Computed values

Calculations on N substituting for O close to the interface between amorphous Al2O3 and bixbyite In2O3(001) (2.5 Å from interface 1, on the bixbyite In2O3 side) with r²SCAN (remark: one site in one model; shallow levels aren't counted; includes a wider rearrangement of the stack; a more oxidized form may be more stable) yield a stable charge with the Fermi level at the VBM of bixbyite In2O3 of 5 e.